[r2SCAN+rVV10] adsorbate-free Co(0001), C atom (in C7H10Pt; bonded to 3 H and Pt) of reacted Pt(MeCp)Me3 (split into C7H10Pt (on Co) and 2 × CH3 (on Co)), θ = 1.19 nm⁻² (remark: other products may be lower): d_C-H = 1.09 angstrom, d_C-Pt = 2.08 angstrom, vertical position with respect to the top non-H surface atom prior to adsorption = 3.4 angstrom
[CCSD(T)//PBE0-D3(BJ)] gas-phase reaction WF4(OH)2 → WF4(OH) + OH (remark: not checked against measurements): ΔH_diss(298 K) of the bond = 372.5 kJ/mol